Task: estimate the r²SCAN+rVV10 with HSE06 band edges result for Fm-3m NaBr(100) on Pn-3m Cu2O(110), fit 2.
Answer: ΔEv (NaBr relative to Cu₂O) -2.46 eV and ΔEc (NaBr relative to Cu₂O) 0.922 eV

Task: estimate the r²SCAN+rVV10 with HSE06 band edges result for orthorhombic AlGaN₂(100) [wurtzite (11-20)] on top of orthorhombic AlInN₂(010) [wurtzite (10-10)].
Answer: ΔEv (AlGaN₂ relative to AlInN₂) -0.593 eV and ΔEc (AlGaN₂ relative to AlInN₂) 1.28 eV

Q: What does r²SCAN+rVV10 with HSE06 band edges give for P6/mmm LaCu2(10-11) on Pm-3m BaSnO3(100) (remark: this method failed a lab check: a barrier's change between two metals on one substrate)?
A: The n-SBH is -0.533 eV and the p-SBH is 3.12 eV.

Q: What does r²SCAN+rVV10 give for orthorhombic Si₂CN₄(100) covered by cubic RbCl(100), coincidence cell 2?
A: The work of separation per unit area is 0.552 J/m^2, the shortest nearest-neighbour distance across the interface is 2.20 Å and the interfacial dipole is -1.95 eV.

Task: estimate the r²SCAN+rVV10 result for rhombohedral MgCN₂(011̄2) covered by cubic Li₃Sb(100).
Answer: work of separation per unit area 0.656 J/m^2, shortest nearest-neighbour distance across the interface 2.01 Å and interfacial dipole -0.115 eV

Task: estimate the r²SCAN result for SnHfCa₂O₆ in P2₁/c.
Answer: density 6.27 g/cc, formation energy with respect to competing phases -6 meV atom⁻¹ and energy of cohesion 6.17 eV/atom

Q: What does r²SCAN+rVV10 with HSE06 band edges give for the RuO₂(110)–single-layer ZrS₃ interface (remark: this method failed a lab check: a barrier's change between two contacts, against spectra)?
A: The n-SBH is 0.808 eV and the p-SBH is 1.22 eV.

Q: What does r²SCAN+rVV10 with HSE06 band edges give for monoclinic SrBi₂O₄(100) on top of rhombohedral GeTe(112̄0)?
A: The ΔEv (SrBi₂O₄ relative to GeTe) is -0.966 eV and the ΔEc (SrBi₂O₄ relative to GeTe) is 1.86 eV.